Crystal, System, Method, Remark, Result
gaseous GeH(NH2)3, name: triaminogermane, r2SCAN-D4//ωB97X-D3(BJ), not checked against measurements, ionisation energy (vertical) 8.65 eV; adiabatic ionization potential 8.23 eV
gaseous Ge(SiH3)3, name: tris(silyl)germanium, r2SCAN-D4//ωB97X-D3(BJ), not checked against measurements, ionisation energy (vertical) 7.76 eV; adiabatic ionization potential 7.22 eV; EA_vert 1.59 eV; adiabatic electron affinity (EA_a) 2.49 eV; anion vertical electron detachment energy (VEDE) 3.36 eV
gaseous BH(NMe3), name: hydrido(trimethylamine)boron, B2GP-PLYP-D3(BJ)//ωB97X-D3(BJ), not checked against measurements; a ground state's spin is unsure, ionisation energy (vertical) 5.95 eV; adiabatic ionization potential 5.48 eV
gaseous Lu(OH)2, name: dihydroxolutetium, PBE0-D3(BJ)//ωB97X-D3(BJ), not checked against measurements, ionisation energy (vertical) 6.21 eV; adiabatic ionization potential 6.11 eV; EA_vert 0.76 eV; adiabatic electron affinity (EA_a) 0.82 eV; anion vertical electron detachment energy (VEDE) 0.84 eV
gaseous SiCl3(Me-amd), "name: trichloro(N,N'-dimethylacetamidinato)silane", ωB97M-V//ωB97X-D3(BJ), not checked against measurements, ionisation energy (vertical) 8.91 eV; adiabatic ionization potential 8.48 eV; adiabatic electron affinity (EA_a) 0.30 eV; anion vertical electron detachment energy (VEDE) 1.75 eV
gaseous AsHF, name: fluorohydridoarsenic, B2GP-PLYP-D3(BJ)//ωB97X-D3(BJ), not checked against measurements, ionisation energy (vertical) 9.29 eV; adiabatic ionization potential 9.21 eV; EA_vert 1.02 eV; adiabatic electron affinity (EA_a) 1.14 eV; anion vertical electron detachment energy (VEDE) 1.21 eV
gaseous BOCl2, name: dichlorooxoboron, ωB97M-V//ωB97X-D3(BJ), "not checked against measurements; spin-contaminated; not a one-electron transition, so may not be a spectrum's first strong band", ionisation energy (vertical) 12.23 eV
gaseous MnH, name: manganese monohydride, r2SCAN-D4//ωB97X-D3(BJ), not checked against measurements; a ground state's spin is unsure, ionisation energy (vertical) 7.17 eV; adiabatic ionization potential 7.08 eV; EA_vert 0.71 eV; adiabatic electron affinity (EA_a) 0.72 eV
gaseous MoO2Cl(NH2), name: amidochlorodioxomolybdenum, B2GP-PLYP-D3(BJ)//ωB97X-D3(BJ), not checked against measurements, ionisation energy (vertical) 10.81 eV; adiabatic ionization potential 10.22 eV; EA_vert 0.48 eV
gaseous TiCl4(OMe2), name: tetrachloro(dimethyl ether)titanium, PBE0-D3(BJ)//ωB97X-D3(BJ), not checked against measurements, ionisation energy (vertical) 10.40 eV; adiabatic ionization potential 9.52 eV; EA_vert 2.15 eV; adiabatic electron affinity (EA_a) 2.67 eV; anion vertical electron detachment energy (VEDE) 3.07 eV
gaseous IrCp(CO)(CNMe), name: carbonyl(cyclopentadienyl)(methyl isocyanide)iridium, r2SCAN-D4//ωB97X-D3(BJ), not checked against measurements, ionisation energy (vertical) 6.70 eV; adiabatic ionization potential 6.60 eV
gaseous Si(O)H2, name: dihydridooxosilicon, CCSD(T)//ωB97X-D3(BJ), -, ionisation energy (vertical) 10.95 eV
gaseous SbCl2(OMe), name: dichloro(methoxo)antimony, ωB97M-V//ωB97X-D3(BJ), not checked against measurements, ionisation energy (vertical) 10.57 eV; adiabatic ionization potential 9.83 eV; adiabatic electron affinity (EA_a) 1.48 eV; anion vertical electron detachment energy (VEDE) 3.30 eV
gaseous InH2(OH), name: dihydrido(hydroxo)indium, CCSD(T)//ωB97X-D3(BJ), not checked against measurements, ionisation energy (vertical) 10.82 eV; adiabatic ionization potential 9.86 eV; adiabatic electron affinity (EA_a) 0.58 eV; anion vertical electron detachment energy (VEDE) 1.36 eV
gaseous ZrHCl3, name: trichlorohydridozirconium, CCSD(T)//ωB97X-D3(BJ), not checked against measurements, ionisation energy (vertical) 11.40 eV; adiabatic ionisation potential (AIP) for forming the rearranged cation 9.97 eV; EA_vert 0.94 eV; adiabatic electron affinity (EA_a) 1.44 eV; anion vertical electron detachment energy (VEDE) 1.91 eV
gaseous InCl(NH3), name: amminechloroindium, PBE0-D3(BJ)//ωB97X-D3(BJ), not checked against measurements, ionisation energy (vertical) 8.51 eV; adiabatic ionization potential 8.05 eV; adiabatic electron affinity for forming the anion as weakly bound fragments 0.26 eV; vertical photodetachment energy of the anion (loosely associated fragments) 0.71 eV